Within DFT (PBEsol), Hg2Zn2S3Se (space group R3m) (remark: doubtful) is found to have a lattice thermal conductivity along the c axis at 300 K of 0.768 W/(m K). Within DFT (r2SCAN), NiPtCuAl (space group Pmmm) (remark: without LO-TO splitting) is found to have a highest zone-center phonon of 300 cm-1. Within HSE03, TiAg3 (space group P63/mmc) is found to have a computed band gap of 0.00 eV. NaLiZnSe2 (space group P3m1) was studied in AM05, where its volume equals 21.0 Å³/atom. RbAg2RhF6 (space group R-3) was studied in DFT (PBEsol), where its bulk modulus equals 39 GPa. KSeO2F (space group P21/m) was studied in DFT (PBEsol), where its lowest optical phonon at the zone centre (negative if imaginary) equals 45.80 cm⁻¹. LiSrZnF6 (space group P312) was studied in HISS, where its volume equals 13.4 Å³/atom. Na2Al2S3Te (space group C2) was studied in vdW-DF3-opt2, where its formation energy equals -1.16 eV/atom. Within optB88-vdW, MgLi2SiTe4 (space group I-42m) is found to have a volume of 30.8 Å³/atom. HfTe2 (space group P63mc) (on the lattice of TiTe2) was studied in rVV10, where its lowest optical phonon at the zone centre (negative if imaginary) equals 24.13 cm⁻¹. Within DFT (r2SCAN), ZnGaAlSeTe3 (space group P1) (remark: without LO-TO splitting) is found to have a highest zone-center phonon of 336 cm-1. Ga3B2P3Sb2 (space group R3m) (+1% biaxial strain in the (0001) plane, other dimensions held) was studied in DFT (PBEsol), where its density of states within about 0.2 eV of the Fermi level equals 0.119 states/eV per atom, its energy relative to the unstrained cell equals 2.202 meV/atom and its mean in-plane stress, positive in tension equals 1.736 GPa. TaTiSi (space group Cmcm) was studied in DFT (PBEsol) (remark: without LO-TO splitting), where its highest zone-center phonon equals 468 cm-1. Within DFT (PBEsol), AgRhO2 (space group P63/mmc) (remark: without LO-TO splitting) is found to have a highest zone-center phonon of 613 cm-1. Hg6S3SeTe2 (space group C2/m) was studied in DFT-LDA, where its density of states within about 0.4 eV of the Fermi level equals 0.415 states/eV per atom. B1 InP (-2.25% uniaxial strain along [111], other dimensions held) was studied in PET-OMat-S (machine-learned potential), where its lowest optical phonon at the zone centre (negative if imaginary) equals 145.4 cm⁻¹.